Computed values

1. HgZnPd10 in No. 12: HISS density of states within about 0.4 eV of the Fermi level 0.691 states/eV per atom
2. V2CGe in No. 12: DFT (PBEsol) volume 11.8 Å³/atom
3. Zr2Pt2GeSn in No. 160: MGGAC hole mass (harmonic mean over directions) 0.441 m_e
4. CdLiCsTe2 in No. 119: MN15-L calculated band gap 1.93 eV